Crystal & Symmetry & System & Method & Result \\
\hline
CaCo2SiGe & I4mm & In substituting for Ge, 11.1% In & r2SCAN+rVV10 & N(E) within ~0.4 eV of E_F 0.445 states/eV per atom \\
tetragonal Ga11ZnTi4 & P4mm, tetragonal & - & r2SCAN+SOC & N(E) within ~0.4 eV of E_F 0.287 states/eV per atom \\
Sr2Ni6Sn & C2/m & - & r2SCAN+rVV10 & N(E) within ~0.4 eV of E_F 1.041 states/eV per atom \\
tetragonal Zn4Pt2Rh & I4/mmm, tetragonal & Al substitutional on Zn (AlZn), 6.25% Al-doped & DFT-PBEsol & N(E) within ~0.4 eV of E_F 0.291 states/eV per atom \\
half-Heusler SnPtMg & - & - & DFT (r2SCAN) & N(E) within ~0.4 eV of E_F 0.408 states/eV per atom \\
orthorhombic AlFe2CrB4 & Pmmm, orthorhombic & Zn substitutional on Al (ZnAl), 1 out of 4 & hybrid DFT (HSE06) & N(E) within ~0.4 eV of E_F 0.160 states/eV per atom; spin polarization near the Fermi level 17.44 %; net spin magnetization integrated over the cell 16.21 Bohr magnetons; maximum local spin moment 2.012 Bohr magnetons \\
triclinic Sn4InNi2Y4 & P-1, triclinic & - & DFT-PBEsol & N(E) within ~0.4 eV of E_F 0.494 states/eV per atom \\
tetragonal Mg2Ca6Sr & P4/mmm, tetragonal & Cd substitutional on Ca (CdCa) (site 2 of 3), 1 out of 24 & optPBE-vdW & N(E) within ~0.4 eV of E_F 1.129 states/eV per atom \\
monoclinic Zn2Pt2La & P2/m, monoclinic & Ag substitutional on Zn (AgZn), 1 out of 12 & HISS & N(E) within ~0.4 eV of E_F 0.364 states/eV per atom \\
rhombohedral Pt3PdSe8 & R-3, rhombohedral & - & HLE17 & N(E) within ~0.4 eV of E_F 0.660 states/eV per atom \\
orthorhombic Ir3MgSr2Sb4 & C222, orthorhombic & Ru substitutional on Ir (RuIr) (4-fold site), 1 out of 9 & mBEEF & N(E) within ~0.4 eV of E_F 0.528 states/eV per atom \\
tetragonal Al4AuPt3Y2 & P-4m2, tetragonal & neutral native Au interstitial (Au_i), 30 atoms/cell & DFT (LDA) & N(E) within ~0.4 eV of E_F 0.513 states/eV per atom \\
orthorhombic Mn2SrSi2 & Fmmm, orthorhombic & - & HSE03 & N(E) within ~0.4 eV of E_F 0.311 states/eV per atom; spin polarization near the Fermi level -7.57 %; maximum local spin moment 4.162 Bohr magnetons \\
SrPdGe3 & I4mm & neutral Xe interstitial, 25-atom cell & v2-sregTM & N(E) within ~0.4 eV of E_F 0.309 states/eV per atom \\
hexagonal Sc4P3Te & P63/mmc, hexagonal & - & hybrid DFT (HSE06) & N(E) within ~0.4 eV of E_F 0.215 states/eV per atom; arithmetic mean of the Voigt and Reuss shear moduli 65.13 GPa; Young's modulus (Voigt–Reuss–Hill average) 159.1 GPa; C11 176.1 GPa; C12 52.24 GPa; C13 59.86 GPa \\
monoclinic Mo2WTaSe8 & Cm, monoclinic & Sb substitutional on Mo (SbMo) (site 1 of 2), 1 out of 4 & rVV10 & N(E) within ~0.4 eV of E_F 0.469 states/eV per atom \\